Simulation summary

Formula; Space group; System; Functional; Remark; Result
rutile SnO2; -; Ni atom occupying a Sn lattice site (NiSn), M_tot = 0 μ_B at q = 0, M_tot = 1 μ_B at q = -1, metastable state at q = -1; HISS + one-dimensional multiphonon theory with HSE06 coupling; "a lower electronic state was found; other routes probably dominate; depends on where the coupling is taken; such values missed their lab check badly, and real capture can be far faster"; direct multiphonon capture cross-section at 300 K (hole capture at charge -1) 7.8e-20 cm²
RuAl/Ga0.67Sc0.33N/RuAl stack in short circuit ((0001)-oriented wurtzite film, Ru-terminated (001) electrodes); -; 8 cation layers, ordered alloy with the minority cation in zigzag chains, CsCl-structure RuAl electrodes strained to the film's in-plane lattice, single domain; r2SCAN+rVV10; "not checked against measurements; an interface reacted"; out-of-plane polarization in the film's middle as a share of the bulk's 99 %
ordered Ga0.25Al0.75P; P-43m; Co atom occupying an Al lattice site (CoAl), atomically ordered alloy; r2SCAN with HSE06 band edges; this method missed its lab check on levels; "zero phonon line (electron capture at charge 0) 1.59 eV; relaxation energy (electron capture at charge 0) 0.28 eV; mean phonon energy (electron capture at charge 0) 37 meV; lower bound on the Huang Rhys factor (electron capture at charge 0) 7.7; classical barrier to nonradiative capture (electron capture at charge 0) 1.49 eV; emission width at 300 K (electron capture at charge 0) 0.31 eV"
As_Se point defect in suspended monolayer 1T-SnSe2; -; -; dielectric-dependent range-separated hybrid r2SCAN; -; "most stable charge with Fermi level in mid gap 1 e; highest stable charge 1 e; lowest stable charge -1 e"
the aqueous reaction SiH(CH3)2(OSiH3) + H3PO4 → P(O)(OH)2(OSiH(CH3)2) + SiH3(OH); -; undissociated molecules at 1 mol/L in pure water, no explicit solvent; r2SCAN-D4/SMD//B3LYP-D4; checked against only a few measurements; Gibbs energy of reaction at 25 °C 4.4 kJ/mol
amorphous Ga-Zn oxide (Ga:Zn = 1:5); -; "O atom (bonded to 5 Zn; 3.92 Å from the defect) at interstitial H (charge -1; as H on metal; nearest metals Zn at 1.8 Å, Zn at 1.8 Å, Zn at 2.6 Å, Zn at 2.8 Å and Zn at 2.8 Å)"; r²SCAN; "not checked against measurements; a learned potential made the glass; usually not the lowest form at this charge; without the cell's charged background, about 0.2 eV higher per unit of positive charge; with the core hole its sign may differ"; "initial-state O 1s binding-energy shift (relative to its element's mean in the defect-free film) -0.42 eV; initial-state O 1s binding-energy shift (relative to the same atom without the defect) -0.14 eV"
GaN; -; Al atom occupying a Ga lattice site neighboring a Ga vacancy (AlGa–VGa), charge -3, C1 symmetry, local vibrational mode: the highest of 5 found about its light atoms, mainly a stretch of N-Al; r²SCAN; -; "harmonic wavenumber 860 cm-1; harmonic wavenumber (¹⁵N in place of ¹⁴N at an N 1.79 Å from the defect's Al) 839 cm-1"
In-Ga-O in the amorphous phase (In:Ga at. ratio 1:5); -; "O atom (bonded to 1 In and 2 Ga; 3.75 Å from the defect) at an O vacancy with one H 3.0 Å away (charge -1; as H on metal; the missing O was bonded to 3 Ga; the metals nearest to the vacant site are Ga at 1.4 Å, Ga at 1.7 Å, Ga at 2.2 Å, Ga at 3.5 Å and Ga at 3.5 Å)"; LAK on r2SCAN geometries; "such values missed their lab check; a learned potential made the glass; metals trap two of the electrons, and in HSE06 such forms are almost never as stable as charge +1; includes a lasting rearrangement of the glass"; quadrupole coupling C_Q of ¹⁷O 4.85 MHz
α-quartz SiO2(10-10) with 7.6 vicinal silanols per nm²; -; ordered monolayer of the silanetriol C8H20O3Si (O-H* + R-Si(OH)3 → O-Si(OH)2R* + H2O, R = octyl), surface density 3.82 molecules per nm², 1 in each cell; rev-vdW-DF2; the silanes aren't cross-linked; "number of gauche bonds in the tails 0 per cell; mean number of bonds to the surface 1 per molecule; bond length from the molecule's Si to the surface's O 1.71 Å"
gaseous RhCp(vtms)(CO)⁺; -; doublet, cation of: carbonyl(cyclopentadienyl)(vinyltrimethylsilane)rhodium; ωB97X-D3(BJ); -; "Hirshfeld charge on the Rh atom 0.42 e; Hirshfeld charge on the cyclopentadienyl ligand 0.28 e; Hirshfeld charge on the vinyltrimethylsilane ligand 0.21 e; Hirshfeld charge on the carbonyl ligand 0.09 e; Hirshfeld spin population on the Rh atom 0.58; Hirshfeld spin population on the cyclopentadienyl ligand 0.27"
gas-phase dissociative ionization e⁻ + SbMe2(NEtMe) → SbMe(NEtMe)⁺ + CH3 + 2 e⁻; -; -; PBE0-D3(BJ)//ωB97X-D3(BJ); not checked against measurements; thermochemical threshold energy at 0 K 8.67 eV
F-terminated Si(100)-(2×1) (one F per dimer atom); -; "surface Si atom (bonded to F and Si, and to F and Cl of the adsorbate; 0.7 Å below the adsorbate-free surface's top heavy atom) beside reacted ClF3 (split into Cl (on Si) and 3 × F (on Si)), adsorbate coverage of 0.85 per nm²"; r2SCAN ΔSCF on r2SCAN+rVV10 geometries; other products may be lower; "core-level Si 2p3/2 binding energy (from the vacuum level of the adsorbate-free surface, calibrated to one measured line) 108.59 eV; core-level Si 2p3/2 binding-energy shift (relative to the substrate's own line) 3.05 eV; initial-state part of the Si 2p3/2 shift (relative to the substrate's own line) 1.73 eV; final-state (screening) part of the Si 2p3/2 shift (relative to the substrate's own line) 1.32 eV"
Al(CH3)2Cl adsorbed on the CH3-precovered (6.6 nm⁻²), Al/Co-terminated CoAl(110) surface; -; 0.91 nm² of surface per periodic cell; rev-vdW-DF2; "this method missed its lab check on clean surfaces; the layer rearranges into a higher form than its reference, and a lower one may exist; an adsorbed state may be short-lived"; adsorption energy (negative if bound) -0.56 eV
gas-phase oxidative addition Ir(Me-amd)(CO) + H2 → IrH2(Me-amd)(CO); -; Me-amd: N,N'-dimethylacetamidinate; PW6B95-D3(BJ)//ωB97X-D3(BJ); the same calculation in ωB97M-V missed its lab check on transition metals' reaction enthalpies; reaction enthalpy at 298 K -167.4 kJ/mol
the reaction Rh(CO)* → Rh* + CO* on Rh(100); -; -; harmonic transition-state theory on r2SCAN+rVV10//rev-vdW-DF2; the same calculation in rev-vdW-DF2 missed its lab check on barriers; "log10 of the forward rate constant in s⁻¹ (200 °C) 10.4; log10 of the forward rate constant in s⁻¹ (300 °C) 10.9; log10 of the forward rate constant in s⁻¹ (400 °C) 11.2; log10 of the backward rate constant in s⁻¹ (300 °C, per site at unit coverages) 9.8"
corundum (Al2O3); -; Ca atom occupying an Al lattice site (CaAl), charge +1, spin 1, about C1 symmetry, nucleus: O with 4 Al at 1.87 to 2.16 Å and 1 O at 2.14 Å, with the most spin, mean of 2 alike; r2SCAN on HSE06 geometries; in a test radical the isotropic part was over 25% off the all-electron value; "isotropic ¹⁷O hyperfine coupling a -37.6 MHz; axial ¹⁷O hyperfine coupling b (A∥ = a + 2b) -34.7 MHz"